Calculations on interstitial Cl in a non-crystalline In-Ga-Zn mixed oxide (In:Ga:Zn = 1:1:4 by moles of metal) (mean over sites, Fermi level at the conduction band minimum, against ½Cl2) with HSE06 hybrid DFT (remark: a learned potential made the glass; not checked against measurements) yield a formation energy (charge -1) of -1.15 eV.
With HSE06 hybrid DFT, we obtain for O interstitial in an amorphous In-Ga mixed oxide (In:Ga = 1:2 by moles of metal) (at a site where it rests at charge 0 as a peroxide ion, with O bonded to Ga at 1.83 Å, In at 2.26 Å, and O bonded to In at 2.14 Å, In at 2.45 Å, Fermi level at the conduction band minimum, against ½O2) (remark: a learned potential made the glass; not checked against measurements, and a related check on crystals missed; one site in one model; includes a lasting rearrangement of the glass) a formation energy (charge -2) of -1.38 eV.
With rev-vdW-DF2, we obtain for N/Ti-terminated TiN(100) with adsorbed Ti(NH3)I3 (remark: this method missed its lab check) a formation energy (against Ti(s), HI(g), NH3(g) and H2(g)) of -7.05 eV.
With HSE06 (relaxed in HSE06), we obtain for interstitial O in a non-crystalline In-Ga-Zn mixed oxide (In:Ga:Zn = 3:1:2 by moles of metal) (at a site where it rests at charge 0 as a peroxide ion, with O bonded to Ga at 1.95 Å, Zn at 2.38 Å, and O bonded to Zn at 1.98 Å, In at 2.40 Å, In at 2.50 Å, Fermi level at the conduction band minimum, against ½O2) (remark: a learned potential made the glass; not checked against measurements, and a related check on crystals missed; one site in one model) a formation energy (charge 0) of 0.53 eV.
Calculations on the Ru(CH3NC(CH2)NCH3) adsorbate on the Ru(10-11) slab with r²SCAN+rVV10//rev-vdW-DF2 (remark: the same calculation in rev-vdW-DF2 missed its lab check) yield a formation energy (against Ru(s), CH4(g), NH3(g) and H2(g)) of 3.90 eV.
With r²SCAN+rVV10//rev-vdW-DF2, we obtain for NH2NH adsorbed on O-precovered Mo(110) with 10.7 O atoms per nm² (1.12 nm² cell) (remark: the same calculation in rev-vdW-DF2 missed its lab check on clean surfaces; the layer has a lower arrangement that the search missed) a formation energy (against NH3(g) and H2(g)) of -0.34 eV and a change in adsorption energy from the clean surface (positive if weaker) of 0.01 eV.
Calculations on interstitial H near the interface of nitrided SiO2 on 4H-SiC(11-20) (1.5 Å into the amorphous SiO2 from interface 2, bonded to 1 N at charge +1, bonded to 1 Si at charge -1, Fermi level at the VBM of 4H-SiC, against H2 molecules) with r2SCAN meta-GGA (remark: one site in one model; the defect moves or rebonds away from this site; not checked against measurements) yield a formation energy (charge 0) of 1.98 eV.
Calculations on CHCHCHCCHCHC on Rh(211) with optB88-vdW//rev-vdW-DF2 (remark: the same calculation in rev-vdW-DF2 missed its lab check) yield a formation energy (against CH4(g) and H2(g)) of 6.12 eV.
Calculations on the O-site N dopant in low-density a-InGaZnO4 (4.75 g/cc) (at an O site originally bonded to Zn at 1.95 Å, Zn at 2.00 Å, Zn at 2.05 Å, In at 2.06 Å, Fermi level at the conduction band minimum, against ½N2 and ½O2) with r2SCAN meta-GGA (remark: a learned potential made the glass; not checked against measurements, and a related check on crystals missed; one site in one model) yield a formation energy (charge +1) of 5.41 eV and a formation energy (charge -1) of 4.32 eV.
Calculations on V_O near the interfaces of a HfO2/SiO2 bilayer on Si(001) (2.2 Å into the amorphous SiO2 from interface 4, the lower (001) face of Si against SiO2, at a site bonded to 2 Si, Fermi level at the VBM of Si, against O2 molecules) with r2SCAN meta-GGA (remark: one site in one model; not checked against measurements) yield a formation energy (charge +1) of 5.94 eV and a formation energy (charge 0) of 5.33 eV.
Calculations on Ir(CO)3 on Ir(111) with rev-vdW-DF2 (remark: this method missed its lab check) yield a formation energy (against Ir(s), CH4(g), H2O(g) and H2(g)) of 3.76 eV.
With r²SCAN+rVV10//rev-vdW-DF2, we obtain for Al(Me-amd)(CH3) adsorbed on Al/Sc-terminated Al3Sc(111) (Me-amd: N,N'-dimethylacetamidinate) (remark: the same calculation in rev-vdW-DF2 missed its lab check) a formation energy (against Al(s), CH4(g), NH3(g) and H2(g)) of 3.35 eV.
With optB88-vdW//rev-vdW-DF2, we obtain for Ta(NH2)Br2 adsorbed on the nitrogen-terminated (10-11) face of epsilon-phase TaN (remark: the same calculation in rev-vdW-DF2 missed its lab check) a formation energy (against Ta(s), HBr(g), NH3(g) and H2(g)) of -5.61 eV.
With rev-vdW-DF2, we obtain for SiH3SiH2 adsorbed on Si-terminated C54-TiSi2(111) precovered with 17.6 Ti per nm² (1.36 nm² cell) (remark: this method missed its lab check on clean surfaces; an adsorbate has partly split) a formation energy (against SiH4(g) and H2(g)) of -2.88 eV and a change in adsorption energy from the clean surface (positive if weaker) of -2.35 eV.
Calculations on Al(Me-amd)(CH3) adsorbed on Al-terminated θ-CuAl2(001) (Me-amd: N,N'-dimethylacetamidinate) with rev-vdW-DF2 (remark: this method missed its lab check) yield a formation energy (against Al(s), CH4(g), NH3(g) and H2(g)) of 2.52 eV.
Calculations on cobalt–CH3N(CH3)CH2CHN(CH3)CH3 fragment on the Si-terminated CoSi2(111) surface with optB88-vdW//rev-vdW-DF2 (remark: the same calculation in rev-vdW-DF2 missed its lab check) yield a formation energy (against Co(s), CH4(g), NH3(g) and H2(g)) of 3.96 eV.
With r²SCAN+rVV10//rev-vdW-DF2, we obtain for MoCp2 adsorbed on Mo/N-terminated β-Mo2N(001) (remark: the same calculation in rev-vdW-DF2 missed its lab check) a formation energy (against Mo(s), CH4(g) and H2(g)) of 10.03 eV.
With optB88-vdW//rev-vdW-DF2, we obtain for CH2NH2 adsorbed on Ni(111) (remark: the same calculation in rev-vdW-DF2 missed its lab check) a formation energy (against CH4(g), NH3(g) and H2(g)) of 0.50 eV.
Calculations on interstitial F in amorphous In-Zn oxide (In:Zn = 1:5) (at a site where it rests at charge -1 as a fluoride ion, with F bonded to Zn at 1.99 Å, Zn at 2.15 Å, Zn at 2.15 Å, Fermi level at the conduction band minimum, against ½F2) with r2SCAN meta-GGA (remark: a learned potential made the glass; not checked against measurements; one site in one model) yield a formation energy (charge -1) of -2.71 eV.
Calculations on SiFN(CH3)2 on Si-terminated h-MoSi2(10-11) with RPBE//rev-vdW-DF2 (remark: the same calculation in rev-vdW-DF2 missed its lab check) yield a formation energy (against CH4(g), NH3(g), SiH4(g), HF(g) and H2(g)) of 0.51 eV.
With HSE06 (relaxed in HSE06), we obtain for O interstitial in amorphous In2O3 (at a site where it rests at charge 0 as a peroxide ion, with O bonded to In at 2.21 Å, In at 2.45 Å, In at 2.57 Å, and O bonded to In at 2.18 Å, In at 2.23 Å, Fermi level at the conduction band minimum, against ½O2) (remark: a learned potential made the glass; not checked against measurements, and a related check on crystals missed; one site in one model; a lower form of another sort isn't counted; the glass itself moved as HSE06 relaxed it) a formation energy (charge -1) of 0.50 eV.
With HSE06 hybrid DFT, we obtain for substitutional hydrogen on an oxygen site, H_O, in amorphous indium gallium zinc oxide (In:Ga:Zn = 4:1:1) (mean over 3 sites with 2 In + 1 Ga + 1 Zn around the site, Fermi level at the conduction band minimum, against ½O2 and ½H2) (remark: a learned potential made the glass; not checked against measurements; some of its traps are shallow in r2SCAN, and may ionise in a larger cell) a formation energy (charge -1) of 4.75 eV.
With HSE06 hybrid DFT, we obtain for Cl on O's site in amorphous In-Ga oxide (In:Ga = 2:1) (at an O site originally bonded to Ga at 1.85 Å, Ga at 1.87 Å, In at 2.30 Å, Fermi level at the conduction band minimum, against ½Cl2 and ½O2) (remark: a learned potential made the glass; not checked against measurements; one site in one model; may include the glass's own relaxation; includes a lasting rearrangement of the glass) a formation energy (charge -1) of 2.96 eV.
With r²SCAN+rVV10//rev-vdW-DF2, we obtain for Al/Co-terminated CoAl(110) with adsorbed Co(CH2CHCH2)(CO) (remark: the same calculation in rev-vdW-DF2 missed its lab check; the slab's lower magnetic state isn't used) a formation energy (against Co(s), CH4(g), H2O(g) and H2(g)) of 4.17 eV.
Calculations on N_O in amorphous In-Ga oxide (In:Ga = 1:5) (at an O site originally bonded to Ga at 1.83 Å, Ga at 1.85 Å, In at 2.13 Å, Fermi level at the conduction band minimum, against ½N2 and ½O2) with r2SCAN meta-GGA (remark: a learned potential made the glass; not checked against measurements, and a related check on crystals missed; one site in one model) yield a formation energy (charge +1) of 6.10 eV and a formation energy (charge -1) of 3.81 eV.
With RPBE//rev-vdW-DF2, we obtain for CH3C(CH3)NC(ads) on (Ni,Si)-terminated NiSi(111) (Si precoverage = 13.0 atoms/nm²) (1.16 nm² cell) (remark: the same calculation in rev-vdW-DF2 missed its lab check on clean surfaces) a formation energy (against CH4(g), NH3(g) and H2(g)) of 5.90 eV and a change in adsorption energy from the clean surface (positive if weaker) of 0.66 eV.
Calculations on Hf(MeCp)(NH) adsorbed on Hf/N-terminated HfN(100) with r²SCAN+rVV10//rev-vdW-DF2 (remark: the same calculation in rev-vdW-DF2 missed its lab check) yield a formation energy (against Hf(s), CH4(g), NH3(g) and H2(g)) of 3.84 eV.
Calculations on Al/Ir-terminated IrAl(110) with adsorbed Ir(PF3) with r²SCAN+rVV10//rev-vdW-DF2 (remark: the same calculation in rev-vdW-DF2 missed its lab check) yield a formation energy (against Ir(s), HF(g), PH3(g) and H2(g)) of -2.01 eV.
Calculations on an H interstitial near where Al2O3 meets the (0001) face of Al0.25Ga0.75N (1.2 Å into the amorphous Al2O3 from interface 1, the Ga face, (0001), of Al0.25Ga0.75N against Al2O3, bonded to 1 O at charge +1, bonded to 1 Al at charge -1, Fermi level at the VBM of Al0.25Ga0.75N, against H2 molecules) with HISS (remark: one site in one model; the H stays a proton, with its electrons on the stack's own atoms; not checked against measurements) yield a formation energy (charge 0) of 1.57 eV.
Calculations on interstitial H near the interface of Si3N4 with Al0.25Ga0.75N of either polarity (5.4 Å into the amorphous Si3N4 from interface 2, the N face, (000-1), of Al0.25Ga0.75N against Si3N4, bonded to 1 N at charge +1, bonded to 1 Si at charge -1, Fermi level at the VBM of Al0.25Ga0.75N, against H2 molecules) with HISS (remark: one site in one model; includes a wider rearrangement of the stack; not converged with the cell's size; not checked against measurements) yield a formation energy (charge 0) of 1.16 eV.
With r2SCAN meta-GGA, we obtain for F_O in amorphous In-Zn oxide (In:Zn = 1:2) (at an O site originally bonded to Zn at 1.88 Å, Zn at 1.92 Å, Zn at 1.94 Å, Zn at 2.12 Å, Fermi level at the conduction band minimum, against ½F2 and ½O2) (remark: a learned potential made the glass; not checked against measurements; one site in one model) a formation energy (charge +1) of -1.53 eV.
Calculations on RuO(OH) on Al-terminated RuAl(100) with RPBE//rev-vdW-DF2 (remark: the same calculation in rev-vdW-DF2 missed its lab check) yield a formation energy (against Ru(s), H2O(g) and H2(g)) of -0.32 eV.